DFT results

[DFT-r2SCAN] CrCoIr2 in Pmmn: nearest neighbours (Co–Ir) = 2.59 Å, nearest neighbours (Cr–Ir) = 2.60 Å
[r²SCAN+rVV10] SnTl4S4 in P21/c, monoclinic: hole mass (at 27° from [101]) = 1.4 m_e, hole mass (along b) = 1.5 m_e, hole mass (at 7° from [10−1]) = 1.8 m_e
[DFT-r2SCAN] ordered CaRhGe0.5Si0.5 in P4mm, tetragonal: resistivity times mean free path along worst axis = 19.6 ×10⁻¹⁶ Ω m²
[DFT-r2SCAN] Sr3YIr8 in R3m: mean Bader basin volume (Sr) = 15.6 Å³, mean Bader basin volume (Y) = 14.3 Å³, mean Bader basin volume (Ir) = 20.4 Å³